DFT results

According to HISS, Rh9BiP5 in P1, no. 1 (pair in the close arrangement) has a density of states within about 0.4 eV of the Fermi level of 0.271 states/eV per atom.

According to rev-vdW-DF2, CaPt2AlGe in P4/nmm, no. 129 has a density of states within about 0.4 eV of the Fermi level of 0.542 states/eV per atom.

According to DFT-r2SCAN, the point defect C_N in filled beta-Mn-type Mo3Pd2N (1 in every 4 substituted) has a density of states within about 0.4 eV of the Fermi level of 0.567 states/eV per atom.

At the DFT-r2SCAN level, RhPtCuAl in F-43m, no. 216 shows a density of states within about 0.4 eV of the Fermi level of 0.388 states/eV per atom.

At the DFT-HSE06 level, Sn2SiGe3 in I-4m2 shows a density of states within about 0.4 eV of the Fermi level of 0.014 states/eV per atom.

According to DFT-r2SCAN, Co4Al3Si in R3 has a density of states within about 0.4 eV of the Fermi level of 0.722 states/eV per atom and an energy of mixing from CoSi and CoAl in the P213 structure of -20.41 meV/atom.

At the MS2 level, W2MoSiC4 in P3m1, no. 156 shows a density of states within about 0.4 eV of the Fermi level of 0.497 states/eV per atom.

At the DFT (LDA) level, Ca2RhPt3 in R-3m, no. 166 shows a density of states within about 0.4 eV of the Fermi level of 0.538 states/eV per atom.

At the HISS level, the point defect V_Sb (q = 0) in AgCu2SbTe4 in I-42m, no. 121 (40 atoms per supercell) shows a density of states within about 0.4 eV of the Fermi level of 0.287 states/eV per atom.

At the LAK level, hexagonal TaB2 shows a density of states within about 0.4 eV of the Fermi level of 0.333 states/eV per atom.

At the DFT-HSE06 level, the point defect V_Fe (q = 0) in FeAl5 in I4/mcm, no. 140 (24 atoms per supercell) shows a density of states within about 0.4 eV of the Fermi level of 0.350 states/eV per atom.

According to DFT-HSE06, Pb substituting for Ag (next to 5 Ag and 5 Sc) in Sc2AuAg3 in P4mm (1 in 12) has a density of states within about 0.4 eV of the Fermi level of 0.205 states/eV per atom.

According to TM, Mn substituting for Ni (site 2 of 3) in Hf2PdNi3Al2 in P-4m2 (1 in 12) has a density of states within about 0.4 eV of the Fermi level of 0.639 states/eV per atom.

At the DFT-HSE06 level, the point defect Si_W (q = 0) in WMoSiGe3 in Amm2, no. 38 (36 atoms per supercell) shows a density of states within about 0.4 eV of the Fermi level of 0.235 states/eV per atom.

At the DFT (LDA) level, Pb substituting for Mo in Mo3Ni in Pm-3n (1 in 24) shows a density of states within about 0.4 eV of the Fermi level of 1.035 states/eV per atom.

At the r2SCAN+rVV10 level, the point defect V_Sc (q = 0) in Sc2MnAgC in P4/mmm, no. 123 (30 atoms per supercell) (remark: not the ground state) shows a density of states within about 0.4 eV of the Fermi level of 0.497 states/eV per atom, a spin polarisation near the Fermi level of -6.40 %, a net spin moment of the cell of 17.69 μB and a largest spin moment on one atom of 3.231 μB.